{"formula": "RuO2(ads) → RuO(ads) + O(ads) on Ru(0001) at a C precoverage of 3.9 nm⁻²", "case": "1.02 nm² of surface per periodic cell", "xc": "harmonic transition-state theory on rev-vdW-DF2", "remark": "this method missed its lab check on clean surfaces' barriers; the search may have missed a lower arrangement of the layer", "base-10 logarithm of the forward reaction rate constant in s⁻¹ at 200 °C": 9.2, "base-10 logarithm of the forward reaction rate constant in s⁻¹ at 300 °C": 9.9, "base-10 logarithm of the forward reaction rate constant in s⁻¹ at 400 °C": 10.4}
{"formula": "HCOOH(ads) → COOH(ads) + H(ads) on Mo(110) at a F precoverage of 7.1 nm⁻²", "case": "1.12 nm² of surface per periodic cell", "xc": "harmonic transition-state theory on r2SCAN+rVV10//rev-vdW-DF2", "remark": "the same calculation in rev-vdW-DF2 missed its lab check on clean surfaces' barriers; the layer rearranges into a higher form than its reference, and a lower one may exist; the barrier may be too high, as the path starts above the reactants' lowest state", "base-10 logarithm of the forward reaction rate constant in s⁻¹ at 200 °C": 9.3, "base-10 logarithm of the forward reaction rate constant in s⁻¹ at 300 °C": 10.0, "base-10 logarithm of the forward reaction rate constant in s⁻¹ at 400 °C": 10.6}
{"formula": "reaction CH2CH* + O* → C2H2* + OH* on the Rh(111) surface", "xc": "harmonic transition-state theory on optB88-vdW//rev-vdW-DF2", "remark": "the same calculation in rev-vdW-DF2 missed its lab check on barriers; a lower path, on which other bonds change too, may exist", "log10 of the site-normalized forward rate constant in s⁻¹ at unit coverages, 200 °C": 1.4, "log10 of the site-normalized forward rate constant in s⁻¹ at unit coverages, 300 °C": 3.5, "log10 of the site-normalized forward rate constant in s⁻¹ at unit coverages, 400 °C": 4.9, "base-10 logarithm of the per-site reverse rate constant in s⁻¹ at 300 °C and unit coverages": 2.2}